## Sn7Au2Ca [I4/mmm, No. 139], +0.75% strain applied along the [001] axis
MS0 results
average DOS within approximately ±0.2 eV of the Fermi level: 0.417 states/eV per atom

## In5AgAu3 [I-4m2, No. 119]
WC results
average DOS within approximately ±0.2 eV of the Fermi level: 0.342 states/eV per atom

## GaNbHfC [Pm, No. 6]
PBEsol results
average DOS within approximately ±0.2 eV of the Fermi level: 0.393 states/eV per atom

## NiFeCaSi2 [I-4m2, No. 119], (001) biaxial strain, ε = -1%
HSE06 results
remark: doubtful: the average over energy may be far from the value at the Fermi level itself, and can even change the other way
average DOS within approximately ±0.2 eV of the Fermi level: 0.235 states/eV per atom

## Ni2Ru3Mo [Amm2, No. 38], +1% strain applied along the [100] axis
HSE06 results
remark: doubtful: the k-mesh, or the interpolation on it, may be too coarse
average DOS within approximately ±0.2 eV of the Fermi level: 0.704 states/eV per atom

## Tl4Se5Te [I4/m, No. 87], at p = 1.5 GPa
vdW-DF results
average DOS within approximately ±0.2 eV of the Fermi level: 0.535 states/eV per atom

## Zn2CuAu [Pmmn, No. 59], (001) biaxial strain, ε = -1.6%
r2SCAN results
average DOS within approximately ±0.2 eV of the Fermi level: 0.282 states/eV per atom

## Rb2TcF6 [P-3m1]
LDA results
remark: doubtful: the average over energy may be far from the value at the Fermi level itself, and can even change the other way
average DOS within approximately ±0.2 eV of the Fermi level: 1.769 states/eV per atom